Calculated properties

## BAs with 40% BP, doped with 10^17.3 cm⁻³ Be, grown at 900 °C with anion share 0.5 and 10^−1 bar of hydrogen, annealed at 700 °C
VASP (PBEsol with hybrid band edges) results
remark: an upper limit
log₁₀(compensating charge density/cm⁻³): 12

## K7GdO5 [P1, no. 1]
r2SCAN meta-GGA results
remark: the magnetic order is undecided
maximum local magnetic moment: 6.80 μB
saturation magnetisation μ_0M_s: 0.29 T
energy of the lowest non-ferromagnetic order relative to the ferromagnetic state: 0.0 meV per magnetic atom

## MnNi6Al [Fm-3m]
r2SCAN meta-GGA results
average energy of a set of vacancies: 1.91 eV

## NaHf4P5 [P6_3/mmc, no. 194]
r2SCAN meta-GGA results
net magnetic moment μ: 0.00 Bohr magnetons per atom

## Zr6Au2O [I4/mmm]
DFT (PBE) results
ΔHf: -0.90 eV/atom

## CsNa2BaH5 [C2, no. 5]
r2SCAN meta-GGA results
net magnetic moment μ: 0.00 Bohr magnetons per atom

## PbSb2F14 [P-1, no. 2]
HSE06 hybrid DFT results
calculated band gap: 4.44 eV

## K3AlO3 [C2/m, no. 12]
r2SCAN+U, at the ground state's structure results
estimated 5d level depth (EC − E_5d) of divalent europium: 0.20 eV

## Pd/Pd(100) at 450 K and 0.02 ML/s
DFT (PBE) results
terrace diffusion barrier: 0.730 eV

## HfSiTe [Cmcm], (010) surface
DFT (PBE) results
work function: 4.64 eV

## AlIn3As4 on AlIn3As4 at +0.25% strain, cation first, with Ge–Ge pairs
DFT (PBEsol) results
absolute value of the barrier strain: 0.250 %

## CuI, doped with 10^15.1 cm⁻³ Na, grown at 300 °C with anion share 1
HSE (33% exact exchange) defect energies in mass action results
log10 of the free hole concentration p in cm⁻³: 20.72
log₁₀(compensating charge density/cm⁻³): 12.38
decimal logarithm of the solubility in atoms per cubic centimetre: 14.15
supersaturation Δμ: 0.109 eV